Simulation summary

LaCu6Ag6 [Immm] by DFT-r2SCAN -> width of the photon-energy interval showing hyperbolic behaviour 0.00 eV, CIE 1976 a,b chroma 12, perceptual lightness L* 84, CIELAB a* 5, b* 11, smallest eigenvalue of the plasma frequency tensor 3.58 eV
CuAg2SbS4 [#121] by DFT-HSE06 -> theoretical band gap 0.68 eV
ScAg5Sr2S6 [#12] by DFT-r2SCAN -> incompressibility 65 GPa
Bi2WO6 (bismuth tungsten oxide) [#29] by DD-RSH-CAM with spin-orbit coupling -> theoretical band gap 3.89 eV
Ti16Ba6Li2O39 [#12] by r2SCANh -> cell volume per atom 12.6 Å³ per atom
Al13Fe3 [#161] by DFT-r2SCAN -> elastic shear modulus 73 GPa, elastic modulus (E) 185 GPa
Cu2MgSnTe4 [I-42m] by Boltzmann equation in r2SCAN+rVV10 -> off-diagonal share of the lattice thermal conductivity at 300 K from r2SCAN Boltzmann transport 1.22 %, max-to-min anisotropy ratio of the phonon thermal conductivity at 300 K from r²SCAN BTE calculations 1.26, 300 K lattice thermal conductivity (LTC) in the lowest-κ direction from r2SCAN Boltzmann transport calculations 5.09 W/m-K, mean ratio of phonon line width to phonon frequency at 300 K (DFT-BTE, r2SCAN) 1.54 %, directionally averaged lattice thermal conductivity κL at 300 K from the r2SCAN phonon BTE 5.98 W/m-K
ScB3O6 [Ibam] by DFT-r2SCAN -> theoretical band gap 4.29 eV
Sr3MgIn [Cmcm] by r2SCAN+rVV10 -> net spin moment 0.00 μ_B/atom
Ga3Rh4Y [#166] by DFT-r2SCAN -> cell volume per atom 15.1 Å³ per atom
Pr2Li2Ge3 [#63] by Meep, on r2SCAN -> dense L/S contrast of the mask 92.9 %, mask-induced best-focus difference between two pitches 12.7 nm
ZnBe2S3 [Fdd2] by DFT-HSE06 -> theoretical band gap 4.10 eV
gamma-manganese monoselenide by DFT-r2SCAN -> mean free path above which phonons carry half of the heat at 300 K (Boltzmann transport, r²SCAN) 94.2 nm, four-phonon (4ph) share of scattering among the phonons responsible for heat transport at 300 K from the Peierls–Boltzmann equation in r2SCAN 28.9 %
CdSbSe2Cl [C2/m] by r2SCAN+rVV10, without spin-orbit coupling, over all directions -> electron effective mass m* 0.30 m_e
Al2Ag3Rb [#63] by isotropic Eliashberg theory in r2SCAN -> superconducting critical temperature Tc from the isotropic Eliashberg equations 0.0 K
Bi2AsS2 [#12] by DFT-HSE06 -> theoretical band gap 0.68 eV